First-principles data

compound	symmetry	system	functional	density of states within about 0.4 eV of the Fermi energy [states/eV per atom]
MoSe₃TeTi	P3m1	arsenic replacing selenium (site 2 of 3), on 1 of 12 sublattice sites	hybrid DFT (HSE06)	0.293